crystal	case	method	remark	result
a-SiO2 with an OH site density of 4.1 sites/nm²	reaction O-H* + AlHMe2 → O-AlHMe* + CH4 (AlHMe2 = hydridodimethylaluminium) at a full inhibitor layer of (dimethylamino)trimethylsilane (bound by SiMe3(NMe2) + H* → SiC3H9* + C2H7N; 2.8 per nm²), less one molecule per cell,, 1.45 nm² cell, gas at 10 Pa	transition-state theory on optB88-vdW//r²SCAN+rVV10	not checked against measurements; one patch of a glass that a learned potential made; the slab has a lower form; with estimated vibrations	Arrhenius activation energy Ea with the adsorbed state as initial state, T = 250 °C 0.67 eV; log10 of the rate constant from the adsorbed state in s⁻¹ at 250 °C 6.8; decadic logarithm of the reverse reaction rate constant, k in s⁻¹, at 250 °C -11.3; EA (Arrhenius) for volatile product desorption at 250 °C 0.17 eV; common logarithm of k_des in s⁻¹ for the volatile product at 250 °C 11.3; log10 of the probability of reaction per gas-surface collision at 250 °C -2.9
bare W(110)	reaction ZrCp(NMe2)3 → Zr(C5H5)(NMe2)2* + NMe2* (ZrCp(NMe2)3 = (cyclopentadienyl)tris(dimethylamido)zirconium) at a full inhibitor layer of (dimethylamino)trimethylsilane (bound by SiMe3(NMe2) → SiC5H14N* + ½ H2; 2.0 per nm²), 1.48 nm² cell	r²SCAN+rVV10	not checked against measurements; an unconfirmed saddle; the inhibitors move aside, over an unknown barrier	ETS relative to the separated reactants 1.99 eV; activation energy Ea referenced to the adsorbed state 2.76 eV; inhibitor-induced shift in transition-state energy (inhibited minus uninhibited surface, each at its best site) 5.27 eV
clean TiN(100)	reaction GaCl3 → GaCl2* + Cl* at a full inhibitor layer of butanethiol (bound by BuSH → C4H9S* + ½ H2; 5.6 per nm²), less one molecule per cell,, 1.78 nm² cell	rev-vdW-DF2//r²SCAN+rVV10	not checked against measurements; other bonds change too; the reference layer relaxed to a lower form	adsorbed-product state energy with respect to the isolated reactants -1.44 eV
bare Ru(0001)	reaction imidazole → C3H3N2* + H* (by C-H scission), 1.01 nm² cell	optB88-vdW//r²SCAN+rVV10	r2SCAN+rVV10 missed its lab check on barriers; a lower path may exist	activation energy Ea referenced to the adsorbed state 0.39 eV; ETS relative to the separated reactants -1.16 eV